Calculated properties

| formula | space group | functional | result |
|---|---|---|---|
| tetragonal BeN4Si2Zn | I-4 | an optimally tuned hybrid with spin-orbit coupling | calculated band-gap energy 5.45 eV |
| orthorhombic HfS4Sc2 | Cmmm | r²SCAN+rVV10 | magnetic moment per atom 0.00 μB/atom |